Formula & Symmetry & Theory & Remark & ΔH_mix relative to MgTe (P63mc) and CaTe (P63mc) [meV per atom] \\
\hline
Ca₅MgTe₆ & P31m, no. 157 & PET-OMAD-S (machine-learned potential) & doubtful: the cell and its end members may not have kept one structure & 19.81 \\